orthorhombic Ba5Mn2O9 (No. 44) / PBE+U / calculated band gap 1.86 eV
cubic Rb2AgScF6 (No. 225) / HSE06 / calculated band gap 5.22 eV